Computed values

orthorhombic Ca6Mg5Zn (Cmmm) was studied in r²SCAN, where its unscreened plasma energy of free electrons equals 5.12 eV, its least unscreened plasma energy over polarisations equals 5.02 eV, its lowest plasmon equals 10.12 eV, its plasmonic quality −ε1/ε2 at 633 nm equals 0.58, its sunlight absorbed by an opaque piece equals 31 % and its daylight through a 10 nm film equals 40 %.

Within r²SCAN, monoclinic Au3GaSn (C2/m) is found to have a unscreened plasma energy of free electrons of 5.81 eV, a least unscreened plasma energy over polarisations of 5.44 eV, a lowest plasmon of 10.09 eV, a plasmonic quality −ε1/ε2 at 633 nm of 0.97, a sunlight absorbed by an opaque piece of 22 % and a daylight through a 10 nm film of 19 %.

orthorhombic ZrPt (Pnma) was studied in r²SCAN, where its unscreened plasma energy of free electrons equals 3.47 eV, its least unscreened plasma energy over polarisations equals 3.05 eV, its lowest plasmon equals 13.73 eV, its sunlight absorbed by an opaque piece equals 47 %, its daylight through a 10 nm film equals 24 % and its width of hyperbolic range equals 0.00 eV.

Within r2SCAN+rVV10, rhombohedral Sr2ZnAl (R3m) is found to have a unscreened plasma energy of free electrons of 3.52 eV, a least unscreened plasma energy over polarisations of 3.40 eV, a lowest plasmon of 9.84 eV, a plasmonic quality −ε1/ε2 at 633 nm of 1.0, a sunlight absorbed by an opaque piece of 38 % and a daylight through a 10 nm film of 52 %.